DFT results

Compound	Space group	Case	Theory	Result	measured
rhombohedral PbZrO<sub>3</sub>	R-3	+1.5% axial strain in the [0001] direction	r2SCAN	lattice constant a 5.554 Å; lattice constant c 19.60 Å; density 6.590 g/cm³; mean distance to the nearest neighbour 2.134 Å; shortest distance from Zr to its first shell of neighbours 2.097 Å; longest distance from Zr to its first shell of neighbours 2.111 Å	unstrained PbZrO3 (Pbam): density 8.3 g/cm³
monoclinic ZrTiN<sub>2</sub>	C2/m	-1.5% axial strain in the [100] direction	r2SCAN	lattice constant a 10.23 Å; lattice constant b 3.147 Å; lattice constant c 5.464 Å; density 6.407 g/cm³; mean distance to the nearest neighbour 2.158 Å; shortest distance from Ti to its first shell of neighbours 2.125 Å	-
tetragonal CaFeSb<sub>2</sub>	P4/nmm	under an applied pressure of 1 GPa	PBEsol	lattice constant a 4.252 Å; lattice constant c 9.845 Å; density 6.334 g/cm³; mean distance to the nearest neighbour 2.812 Å; shortest distance from Ca to its first shell of neighbours 3.197 Å; longest distance from Ca to its first shell of neighbours 3.263 Å	-
orthorhombic SrHgF<sub>4</sub>	Cmcm	-	r2SCAN	lattice constant a 4.159 Å; lattice constant b 17.53 Å; lattice constant c 6.017 Å; density 5.513 g/cm³; mean distance to the nearest neighbour 2.334 Å	-